{"formula": "TiAl₃", "sg": "I4/mmm, no. 139", "case": "Ag impurity, rich limits set by the pure elements or spontaneous vacancies, ignoring other compounds", "xc": "optB86b-vdW on r2SCAN geometries", "remark": "the same calculation in r2SCAN missed its lab check; this route is in doubt", "Q (V_Al mechanism, equilibrium, Ti-rich, from the most stable site) [eV]": 2.68, "Q (V_Al mechanism, equilibrium, Al-rich, from the most stable site) [eV]": 3.79}
{"formula": "CuAl2", "sg": "I4/mcm", "case": "dissolved Pt, rich limits set by the pure elements or spontaneous vacancies, ignoring other compounds", "xc": "PBEsol on r2SCAN geometries", "remark": "the same calculation in r2SCAN missed its lab check; this route is in doubt", "Q (V_Al mechanism, equilibrium, Cu-rich, from the most stable site) [eV]": 2.51, "Q (V_Al mechanism, equilibrium, Al-rich, from the most stable site) [eV]": 3.55}